DFT results

According to ωB97X-D3(BJ), gaseous NbH2Cp2I has a permanent electric dipole moment (μ) of 6.69 D.
At the ωB97X-D3(BJ) level, gaseous Ru(CH3N(CH3)NH)Cl3 (remark: a ground state's spin is unsure) shows a permanent electric dipole moment (μ) of 8.05 D.
According to ωB97X-D3(BJ), gaseous Co(PF3)4 has a permanent electric dipole moment (μ) of 0.35 D.
According to ωB97X-D3(BJ), gaseous Rh(CH3C(O)O)Cl2 has a permanent electric dipole moment (μ) of 4.73 D.
At the ωB97X-D3(BJ) level, gaseous OsO3(OH)Br shows a permanent electric dipole moment (μ) of 0.50 D.
According to ωB97X-D3(BJ), gaseous IrH2(Me-amd)(CO) (Me-amd: N,N'-dimethylacetamidinate) has a permanent electric dipole moment (μ) of 4.60 D.
According to rev-vdW-DF2, gaseous Ca(C9H23N3)(C2H12B2N)2 (C9H23N3 has SMILES CN(C)CCN(C)CCN(C)C, C2H12B2N has SMILES [BH3-][N+]([BH3-])(C)C) (from the crystal with space group P21/c, 4 formula units per primitive cell, hypothetical packing copied from the Ba analogue) has a net dipole moment of 6.33 D, an average Ca–N bond length of 2.762 angstrom and an average Ca–B bond length of 2.837 angstrom.
At the ωB97X-D3(BJ) level, gaseous IrH(Me-amd)(CH3O)(CO)2 (Me-amd: N,N'-dimethylacetamidinate) (remark: a species has a lower, rearranged form) shows a permanent electric dipole moment (μ) of 2.25 D.
According to ωB97X-D3(BJ), gaseous Pt(cod)(OH)2 (cod: 1,5-cyclooctadiene) has a permanent electric dipole moment (μ) of 4.20 D.
According to ωB97X-D3(BJ), gaseous IrH(CH2CHCH2)(OH)(CO)3 has a permanent electric dipole moment (μ) of 2.22 D.
According to ωB97M-V without VV10//ωB97X-D3(BJ), gaseous Cr(CO)5(NH3) (name: amminepentacarbonylchromium) has a magnitude of the dipole moment of 5.72 D.